ZrVMoSi₆ (P2, monoclinic), (001) biaxial strain, ε = +0.8%
functional: GGA-PBEsol
distance from Mo to its farthest first-shell neighbor: 2.776 Å
perpendicular strain ε⊥ along the (001) normal: -0.385 %

CuGaOSe (P3m1), on the lattice of CuGaOTe
functional: PBE+U
remark: doubtful
average Fermi velocity: 3.351 10⁵ m/s